Computed values

## intermetallic Nb5Ir4Pd (space group No. 123), (110) slab, 4.0 Å slab
SevenNet-0 (machine-learned potential) results
specific surface energy: 1.6 J m-2

## LaPdGeP (space group No. 129), (100) slab, 8.3 Å slab
HSE12s results
remark: doubtful: it includes the strain energy of another functional's geometry
specific surface energy: 1.1 J m-2